1. LaBiAl2O6 (R3, no. 146): at 0 K, r2SCAN largest component of the clamped Pockels tensor 13.17 pm/V, clamped n³r along the optimal direction 148.2 pm/V, maximum ratio of clamped n³r to the dielectric constant in the field direction 3.36 pm/V
2. LaCuSe2 (P3m1, no. 156): at 0 K, r2SCAN largest component of the clamped Pockels tensor 5.99 pm/V, clamped n³r along the optimal direction 147.2 pm/V, maximum ratio of clamped n³r to the dielectric constant in the field direction 9.03 pm/V
3. YCuS2 (P3m1, no. 156): at 0 K, r2SCAN largest component of the clamped Pockels tensor 3.94 pm/V, clamped n³r along the optimal direction 83.2 pm/V, maximum ratio of clamped n³r to the dielectric constant in the field direction 8.02 pm/V
4. K3TaNb2O6(BO3)2 (Cm): at 0 K, r2SCAN largest component of the clamped Pockels tensor 50.33 pm/V, clamped n³r along the optimal direction 422.2 pm/V, maximum ratio of clamped n³r to the dielectric constant in the field direction 5.93 pm/V
5. CaLaSn2SiP3S12 (P1): at 0 K, r2SCAN largest component of the clamped Pockels tensor 12.99 pm/V, highest clamped EO figure of merit n³r 215.5 pm/V, maximum ratio of clamped n³r to the dielectric constant in the field direction 10.27 pm/V
6. 6H-SiC: at 0 K, r2SCAN largest component of the clamped Pockels tensor 0.28 pm/V, maximum ratio of clamped n³r to the dielectric constant in the field direction 0.48 pm/V, clamped n³r along the optimal direction 4.8 pm/V
7. Cs2RbTa3O6(BO3)2 (Amm2, no. 38): at 0 K, r2SCAN largest component of the clamped Pockels tensor 51.36 pm/V, clamped n³r along the optimal direction 439.1 pm/V, maximum ratio of clamped n³r to the dielectric constant in the field direction 9.77 pm/V
8. ordered Sc0.5Al0.5N (P3m1, no. 156): at 0 K, r2SCAN largest component of the clamped Pockels tensor 2.95 pm/V, maximum ratio of clamped n³r to the dielectric constant in the field direction 3.22 pm/V, clamped n³r along the optimal direction 38.4 pm/V
9. ordered Sr0.25Ca0.75SbS2F (P1, no. 1): at 0 K, r2SCAN+rVV10 largest component of the clamped Pockels tensor 30.30 pm/V, highest clamped EO figure of merit n³r 802.9 pm/V, constant-strain n³r normalised by the permittivity along the field for the most favourable direction 41.63 pm/V
10. KVMoO6 (R3m, no. 160): at 0 K, r2SCAN+rVV10 largest component of the clamped Pockels tensor 26.65 pm/V, highest clamped EO figure of merit n³r 298.3 pm/V, constant-strain n³r normalised by the permittivity along the field for the most favourable direction 23.14 pm/V
11. ordered K0.5Na0.5SbSe2 (P-1, no. 2): at 0 K, the Pockels tensor largest component of the clamped Pockels tensor 0.00 pm/V, constant-strain n³r normalised by the permittivity along the field for the most favourable direction 0.00 pm/V, highest clamped EO figure of merit n³r 0.00 pm/V
12. NaLaSn2(P2S6)2 (P1, no. 1): at 0 K, r2SCAN largest component of the clamped Pockels tensor 19.88 pm/V, maximum ratio of clamped n³r to the dielectric constant in the field direction 7.61 pm/V, clamped n³r along the optimal direction 308.4 pm/V
13. Sb2Se5 (Ama2, no. 40): at 0 K, r2SCAN+rVV10 largest component of the clamped Pockels tensor 27.99 pm/V, highest clamped EO figure of merit n³r 767.7 pm/V, constant-strain n³r normalised by the permittivity along the field for the most favourable direction 34.96 pm/V
14. NaSi2As3 (Cc, no. 9): at 0 K, r2SCAN largest component of the clamped Pockels tensor 19.64 pm/V, clamped n³r along the optimal direction 818.8 pm/V, maximum ratio of clamped n³r to the dielectric constant in the field direction 52.96 pm/V
15. N-phase NaNbO3: at 0 K, r2SCAN+rVV10 largest component of the clamped Pockels tensor 41.71 pm/V, clamped n³r along the optimal direction 433.6 pm/V, maximum ratio of clamped n³r to the dielectric constant in the field direction 11.77 pm/V
16. As2TeS2 (Pnn2, no. 34): at 0 K, r2SCAN largest component of the clamped Pockels tensor 10.61 pm/V, highest clamped EO figure of merit n³r 254.9 pm/V, maximum ratio of clamped n³r to the dielectric constant in the field direction 21.93 pm/V
17. HgZnI4 (I-4): at 0 K, LDA largest component of the clamped Pockels tensor 13.23 pm/V, highest clamped EO figure of merit n³r 183.3 pm/V, maximum ratio of clamped n³r to the dielectric constant in the field direction 19.15 pm/V
18. Ba3Al8SnTe16 (C2, no. 5): at 0 K, r2SCAN largest component of the clamped Pockels tensor 21.24 pm/V, clamped n³r along the optimal direction 350.8 pm/V, maximum ratio of clamped n³r to the dielectric constant in the field direction 17.86 pm/V
19. NaBaNb2O5N (Cm, no. 8): at 0 K, r2SCAN largest component of the clamped Pockels tensor 60.85 pm/V, highest clamped EO figure of merit n³r 707.3 pm/V, maximum ratio of clamped n³r to the dielectric constant in the field direction 12.56 pm/V
20. ordered Ge0.5Si0.5Se2 (I-4, no. 82): at 0 K, r2SCAN largest component of the clamped Pockels tensor 6.07 pm/V, maximum ratio of clamped n³r to the dielectric constant in the field direction 11.07 pm/V, clamped n³r along the optimal direction 94.4 pm/V
21. NaVO3 (Cc, no. 9): at 0 K, r2SCAN+rVV10 largest component of the clamped Pockels tensor 65.29 pm/V, highest clamped EO figure of merit n³r 798.6 pm/V, constant-strain n³r normalised by the permittivity along the field for the most favourable direction 22.90 pm/V
22. ordered LiMg0.5Hg0.375Cd0.125P (P-4, no. 81): at 0 K, r2SCAN largest component of the clamped Pockels tensor 8.67 pm/V, clamped n³r along the optimal direction 225.4 pm/V, maximum ratio of clamped n³r to the dielectric constant in the field direction 12.96 pm/V
23. AsBrF2 (Pca21): at 0 K, r2SCAN+D4 largest component of the clamped Pockels tensor 10.99 pm/V, highest clamped EO figure of merit n³r 64.2 pm/V, constant-strain n³r normalised by the permittivity along the field for the most favourable direction 12.38 pm/V
24. Na2SbAsSe4 (P-1, no. 2): at 0 K, the Pockels tensor largest component of the clamped Pockels tensor 0.00 pm/V, constant-strain n³r normalised by the permittivity along the field for the most favourable direction 0.00 pm/V, highest clamped EO figure of merit n³r 0.00 pm/V
25. ordered Na0.5Li0.5VMoO6 (R3, no. 146): at 0 K, r2SCAN+rVV10 largest component of the clamped Pockels tensor 29.25 pm/V, highest clamped EO figure of merit n³r 353.3 pm/V, constant-strain n³r normalised by the permittivity along the field for the most favourable direction 20.46 pm/V
26. SeOClF (Pca2_1, no. 29): at 0 K, r2SCAN+D4 largest component of the clamped Pockels tensor 13.20 pm/V, highest clamped EO figure of merit n³r 68.2 pm/V, constant-strain n³r normalised by the permittivity along the field for the most favourable direction 13.87 pm/V
27. Ba2Al6SnTe12 (C2): at 0 K, r2SCAN largest component of the clamped Pockels tensor 20.69 pm/V, maximum ratio of clamped n³r to the dielectric constant in the field direction 18.82 pm/V, clamped n³r along the optimal direction 369.7 pm/V
28. Ba2InNbO6 (P4mm): at 0 K, r2SCAN+rVV10 largest component of the clamped Pockels tensor 12.67 pm/V, highest clamped EO figure of merit n³r 118.3 pm/V, constant-strain n³r normalised by the permittivity along the field for the most favourable direction 3.60 pm/V
29. Sr3NdF9 (P4mm, no. 99): at 0 K, r2SCAN largest component of the clamped Pockels tensor 2.82 pm/V, clamped n³r along the optimal direction 10.1 pm/V, maximum ratio of clamped n³r to the dielectric constant in the field direction 0.72 pm/V
30. BaTiSi2O7 (P4bm): at 0 K, r2SCAN largest component of the clamped Pockels tensor 9.96 pm/V, clamped n³r along the optimal direction 57.3 pm/V, maximum ratio of clamped n³r to the dielectric constant in the field direction 6.76 pm/V
31. Ba5Nd3F19 (R3m, no. 160): at 0 K, r2SCAN largest component of the clamped Pockels tensor 2.51 pm/V, clamped n³r along the optimal direction 9.9 pm/V, maximum ratio of clamped n³r to the dielectric constant in the field direction 0.69 pm/V
32. CaMgSi2As4 (I-4, no. 82): at 0 K, r2SCAN largest component of the clamped Pockels tensor 1.53 pm/V, clamped n³r along the optimal direction 45.0 pm/V, maximum ratio of clamped n³r to the dielectric constant in the field direction 2.83 pm/V